Computed values

Q: What does r²SCAN give for palladium(II) fluoride (space group Pa-3) (300 K)?
A: The median mean free path of heat carriers is 29 nm, the v<sub>median</sub> of heat-carrying phonons is 2.2 km s⁻¹ and the median relaxation time of heat-carrying phonons is 12 ps.

Task: estimate the r2SCAN+rVV10 result for HfGeS<sub>3</sub> (space group Pnma) (300 K).
Answer: κ-weighted median phonon group velocity for transport along the most conductive direction 1.8 km s⁻¹ and median phonon scattering time for heat-carrying modes in the direction of best heat conduction 9.1 ps

Task: estimate the PBEsol on HSE06 bands result for p-type carriers in 2H-molybdenum diselenide (space group P6<sub>3</sub>/mmc).
Answer: DOS effective mass including valley degeneracy at room temperature 0.87 m₀, effective density of states N<sub>eff</sub> at room temperature 2.0 ×10¹⁹ per cm³, calculated Seebeck coefficient S at room temperature and 1 × 10¹⁸ cm⁻³ 430 uV/K, modeled (S²σ)_max at room temperature 20 μW/(cm K²), clamped-ion dielectric permittivity ε(∞) 11.8 and static dielectric constant ε<sub>0</sub> 12.2

Task: estimate the r²SCAN result for Mg3Pt2Au (space group P4/mmm).
Answer: Drude plasma frequency 6.7 eV, rms Fermi velocity √⟨v_F²⟩ 1.08 ×10⁶ m/s, logarithmic average phonon frequency ω<sub>log</sub> 10 meV, ħω̄_2 16 meV, λ⟨(ħω)²⟩ 59 meV² and phonon energy at which the cumulative electron-phonon coupling λ(ω) reaches half its total 8.5 meV

Q: What does HSE06 with spin–orbit coupling give for p-type carriers in Sr<sub>3</sub>ZnSb<sub>2</sub>O<sub>9</sub> (space group P-3m1)?
A: The maximum power factor per unit relaxation time (PF/τ) at room temperature is 40 ×10¹⁰ W/(m K² s), the maximum power factor per unit relaxation time (PF/τ) at 600 K is 64 ×10¹⁰ W/(m K² s) and the maximum power factor per unit relaxation time (PF/τ) at 900 K is 75 ×10¹⁰ W/(m K² s).

Task: estimate the r2SCAN+rVV10 and HSE06 result for Ba<sub>3</sub>VS<sub>5</sub> (space group Pnma).
Answer: strongest infrared line wavenumber 457 cm⁻¹, IR intensity of the most intense mode 830 km/mol, total integrated IR intensity 3472 km/mol and largest ω<sub>LO</sub> among the polar modes 504 cm⁻¹

Q: What does r²SCAN give for omega-phase titanium?
A: The compressive thermal stress along a per unit temperature rise in a fixed cell at room temperature is 2.7 MPa/K, the temperature derivative of thermal pressure in the b direction at room temperature is 2.7 MPa/K and the thermal pressure coefficient along the c axis at room temperature is 2.8 MPa/K.

Task: estimate the HSE06 with spin–orbit coupling result for n-type carriers in NaHgPO<sub>4</sub> (space group Cmcm).
Answer: Seebeck coefficient at 900 K and a carrier concentration of 1e+18 cm⁻³ -531 uV/K, Seebeck coefficient at 900 K and a carrier concentration of 1e+19 cm⁻³ -335 uV/K and Seebeck coefficient at 900 K and a carrier concentration of 1e+20 cm⁻³ -153 uV/K

Q: What does r2SCAN with spin–orbit coupling give for holes in Ga4AsP3 (space group P-43m)?
A: The Seebeck coefficient at 900 K and a carrier concentration of 1e+18 cm⁻³ is 665 uV/K, the Seebeck coefficient at 900 K and a carrier concentration of 1e+19 cm⁻³ is 468 uV/K, the Seebeck coefficient at 900 K and a carrier concentration of 1e+20 cm⁻³ is 276 uV/K and the Seebeck coefficient at 900 K and a carrier concentration of 1e+21 cm⁻³ is 114 uV/K.

Task: estimate the r²SCAN result for T′-La<sub>2</sub>PdO<sub>4</sub>.
Answer: shortest Pd–O distance 2.03 Å and shortest La–O distance 2.39 Å

Q: What does r²SCAN give for Ca5NbN5 (space group Cm)?
A: The largest thickness-shear coupling k² is 3.3 %, the largest effective transverse piezoelectric coefficient of a clamped film is 0.63 C/m² and the largest energy harvesting figure of merit e<sub>31</sub>,f²/ε is 2.8 GPa.

Q: What does r²SCAN give for CdPdF<sub>6</sub> (space group R-3) (remark: without LO-TO splitting)?
A: The maximum zone-center phonon frequency (no LO-TO splitting) is 583 cm⁻¹.

Task: estimate the HSE06 with spin–orbit coupling result for electrons in MgMo2O7 (space group P21/c).
Answer: Seebeck coefficient at 600 K and a carrier concentration of 1e+18 cm⁻³ -762 uV/K, Seebeck coefficient at 600 K and a carrier concentration of 1e+19 cm⁻³ -563 uV/K, Seebeck coefficient at 600 K and a carrier concentration of 1e+20 cm⁻³ -365 uV/K and Seebeck coefficient at 600 K and a carrier concentration of 1e+21 cm⁻³ -169 uV/K

Task: estimate the r2SCAN+rVV10 result for LaAuS2 (space group Pnnm).
Answer: hull distance 59 meV/atom, cohesive energy 5.13 eV atom⁻¹, mass per unit volume 6.59 g/cm3 and formation enthalpy with spin-orbit coupling -1.571 eV atom⁻¹

Q: What does r²SCAN give for NaHoGeO4 (space group Pnma)?
A: The c<sub>V</sub>(298 K) is 0.417 kJ/(kg K).

Q: What does r2SCAN+rVV10 give for SiAsTe<sub>3</sub> (space group R-3)?
A: The maximum phonon frequency is 511 cm⁻¹, the first moment of the normalized phonon density of states is 145 cm⁻¹, the Θ<sub>D</sub> from the first moment of the phonon DOS is 278 K, the max. phononic bandgap width is 153 cm⁻¹, the zero-point vibrational energy is 26.9 meV/atom and the c<sub>V</sub>(298 K) is 0.242 kJ/(kg K).